PBEsol ΔSCF on r2SCAN+rVV10 geometries predicts that a surface Ru atom (bonded to 9 Ru, and to C and Ru of the adsorbate; 0.1 Å below the adsorbate-free surface's top heavy atom) beside reacted tricarbonyl(2,3-dimethylbutadiene)ruthenium (split into C8H10O2Ru (on Ru) and CO (on Ru)) on bare Ru(0001) (coverage 0.99 per nm²) (remark: its lab check passed, but had no case like this; other products may be lower) has a Ru 3d5/2 core-level binding energy relative to EF (calibrated against one experimental peak) of 279.72 eV and a binding energy offset of the ruthenium 3d5/2 photoemission peak from the substrate's own peak of -0.28 eV.